Q: What does a search for other structures (r2SCAN, from learned potentials' guesses) give for Mg2Co (Fm-3m)?
A: The height above the crystal of the lowest other structure that a search finds is -396 meV per atom.

Task: estimate the a search for other structures (r2SCAN, from learned potentials' guesses) result for rhombohedral LiBe₄N₃ (R-3m).
Answer: height above the crystal of the lowest other structure that a search finds -20 meV per atom

Task: estimate the a search for other structures (r2SCAN, from learned potentials' guesses) result for hexagonal Ca₃Ni₄ (P-6m2).
Answer: height above the crystal of the lowest other structure that a search finds -46 meV per atom

Task: estimate the a search for other structures (r2SCAN, from learned potentials' guesses) result for Fe7Al8 (P4/mmm).
Answer: height above the crystal of the lowest other structure that a search finds -31 meV per atom